r2SCAN+D3(BJ)-ATM predicts that W$_2$MoGe$_6$ (C222) has an energy of formation of 0.09 eV per atom.
r2SCAN meta-GGA gives pyrite-type tin dioxide (Pa$\bar{3}$) (remark: doubtful: it includes the strain energy of another functional's geometry) an energy of formation of -1.80 eV per atom. In experiments on SnO2 (rutile, P42/mnm), the formation enthalpy is -138.8 kcal/mol.
PBE+D4 predicts that zinc blende cadmium selenide has an energy of formation of -0.59 eV per atom. In the lab, CdSe (α, P63mc) shows a formation enthalpy of -141.9 kJ/mol, or -0.7353 eV/atom (298.15 K, from vapour pressure at 813-1013 K, Knudsen effusion).
DFT (PBEsol) predicts that Si$_7$C (P$\bar{4}$3m) has an energy of formation of 0.17 eV per atom.
MACE-MPA-0 (machine-learned potential) gives CaNi$_2$As$_2$ (I4/mmm) an energy of formation of -0.67 eV per atom.
DFT-LDA predicts that VMoN2 (P-6m2) (remark: doubtful: it includes the strain energy of another functional's geometry) has an energy of formation of -1.28 eV per atom.
MACE-MPA-0 (machine-learned potential) gives MoReSe$_4$ (Cm) (remark: doubtful: it includes the strain energy of another functional's geometry) an energy of formation of -0.43 eV per atom.
optB88-vdW predicts that GeBiSbSe$_4$ (R3m) (remark: doubtful: it includes the strain energy of another functional's geometry) has an energy of formation of -0.29 eV per atom.